Computed values

| Compound | Space group | Case | Theory | Remark | Result |
|---|---|---|---|---|---|
| orthorhombic LaInO3 | Pnma | - | HSE06@PBE | - | calculated minimum vertical band gap 4.041 eV |
| trigonal GeBi2Sb2Te7 | P-3m1, No. 164 | under biaxial strain of +1.5% in the (0001) plane | HSE06@PBE | doubtful: the step to a band edge, which was taken from another method's bands, may not hold here | calculated band gap Eg 0.3 eV |
| monoclinic LiBiI4 | C2/m, No. 12 | - | MACE-MPA-0+D3(BJ) (machine-learned potential) | - | formation energy per atom -1.0 eV per atom |
| LaTiSi2 | Pmn21 | - | r²SCAN | - | electronic density of states near the Fermi level (within about 0.2 eV) 0.603 states/eV per atom |